With DFT-HSE06, we obtain for Cl on O's site next to Ge on Zr's site in monoclinic ZrO2 in P21/c a metastable (4+/3+) defect level above the top of the valence band of 0.11 eV.

Calculations on a F_O-V_Al pair in rhombohedral AlLaO3 with DFT-r2SCAN (remark: the host may rearrange around F_O–v_Al(+1); the host may rearrange around F_O–v_Al(0); a level of F_O–v_Al may be missing) yield a metastable (+/0) defect level above the top of the valence band of 0.40 eV.

With DFT-r2SCAN, we obtain for a F_O-N_O pair in α-quartz O2Si (remark: F_O–N_O(-1) is lower with its parts further apart) a metastable (-/2-) defect level above the top of the valence band of 4.59 eV.

With DFT-r2SCAN, we obtain for a Ba_Hf-C_O pair in monoclinic HfO2 in P2_1/c, No. 14 (remark: Ba_Hf–C_O(-2) is lower with its parts further apart) a metastable (2-/3-) defect level above the top of the valence band of 4.02 eV.

With DFT-r2SCAN, we obtain for a Si_Al-V_O pair in θ-Al2O3 in C2/m, No. 12 (remark: some electrons of Si_Al–v_O(-4) may be the host's own; Si_Al–v_O(-4) may not be converged) a metastable (3-/4-) defect level above the top of the valence band of 5.38 eV.

With DFT-r2SCAN, we obtain for a F_O-F_O pair in zircon-type O4SiZr a metastable (2+/+) defect level above the top of the valence band of 4.50 eV.